When the reaction CH3NH2* → CH2NH2* + H* on Ru(10-15) is calculated with rev-vdW-DF2, the C-H distance in the transition state (breaking bond) is 1.46 Å, the magnitude of the transition state's imaginary frequency (rigid slab) is 931 cm-1, the net Bader charge on the adsorbate in the transition state is -0.01 e and the zero-point correction to the forward barrier is -0.17 eV.